First-principles data

Formula	Case	Functional	Remark	O vacancy filling energy relative to ½Cl2 (q = +2 empty, q = +1 filled, EF at the CBM, negative if exothermic) [eV]
Cl dopant at the O site of amorphous In-Ga-O with cation ratio In:Ga = 1:2	O site, originally CN = 3 with r(O–Ga) = 1.94, 1.97 Å and r(O–In) = 2.19 Å	r²SCAN	a learned potential made the glass; not checked against measurements; one site in one model	-1.40